Calculated properties

At the DFT-HSE06 level, a neutral Ga-on-Sc antisite (13-fold site) in Sc6NiGa2 [P-62m] (27-atom host supercell, chemical potentials taken from the elemental phases) (remark: doubtful: it includes the strain energy of another functional's geometry) shows a defect formation energy of 0.29 eV.